First-principles data

Within r2SCAN, OsTlO3 in R-3 is found to have a formation energy of -1.0 eV/atom.

BiI2Br in P1 was studied in r2SCAN+D3(BJ), where its formation energy equals -0.9 eV/atom.

Within SCAN, Ca4MgTe5 in Immm (remark: doubtful: it includes the strain energy of another functional's geometry) is found to have a formation energy of -1.6 eV/atom.

Within mBEEF, BaMgS₂ in Pmmn (remark: doubtful: it includes the strain energy of another functional's geometry) is found to have a formation energy of -2.0 eV/atom.

AgInPtSc in F4̄3m was studied in TM (remark: doubtful: it includes the strain energy of another functional's geometry), where its formation energy equals -0.6 eV/atom.

ScNbFeSi2 in C2/m was studied in HSE06 (remark: doubtful: it includes the strain energy of another functional's geometry), where its formation energy equals -0.5 eV/atom.

Ba₂In₂O₅ (barium indate) in C2/m was studied in SCAN+rVV10 (remark: doubtful: it includes the strain energy of another functional's geometry), where its formation energy equals -2.3 eV/atom.

Within PBEsol, Fe₄MgRh₅ in P4/mmm is found to have a formation energy of -0.1 eV/atom.

Within HSE06, S₄Ti₅ in I4/m (remark: doubtful: it includes the strain energy of another functional's geometry) is found to have a formation energy of -1.4 eV/atom.

Ru₅Si₄Ti in P4/mmm was studied in r2SCAN+SOC (remark: doubtful: it includes the strain energy of another functional's geometry), where its formation energy equals -0.7 eV/atom.

Within BEEF-vdW, Ge₂Se₂SnTe in P3m1 (remark: doubtful: it includes the strain energy of another functional's geometry) is found to have a formation energy of -0.2 eV/atom.

Nb2Ru3Al in P4/mmm was studied in optB86b-vdW (remark: doubtful: it includes the strain energy of another functional's geometry), where its formation energy equals -0.4 eV/atom.

Ba5Se4Te in I4/m was studied in r2SCAN, where its formation energy equals -2.3 eV/atom.

AsCuIn₄LiPS₄ in Pmn2₁ was studied in PET-OMat-S (machine-learned potential), where its formation energy equals -0.5 eV/atom.

Within r2SCAN+rVV10, Mg₂Rh in I4/mmm (remark: doubtful: it includes the strain energy of another functional's geometry) is found to have a formation energy of -0.4 eV/atom.

As₂Au₃KNa₂ in R3̄m was studied in SG4, where its formation energy equals -0.4 eV/atom.